First-principles data

1. PdSnSb2 (Cmmm): hybrid DFT (HSE06) (remark: without LO-TO splitting) highest zone-center phonon frequency 187 cm-1